DFT results

crystal, case, method, remark, binding energy (positive if bound) relative to interstitial H 7.3 Å into the bixbyite In2O3 (Fermi level at the CBM of bixbyite In2O3) [eV]
W on In's site with added H near the interface of amorphous Al2O3 on bixbyite In2O3(001), 6.6 Å into the bixbyite In2O3 from interface 1, hybrid DFT (HSE06), one site in one model; the passivant doesn't stay bonded at the defect; not checked against measurements, -0.19